{"compound": "CrO₆Pt₂Ti", "space_group": "Pm, #6", "method": "r2SCAN+U", "magnitude of the spin polarisation of the Fermi-level density of states [%]": 34}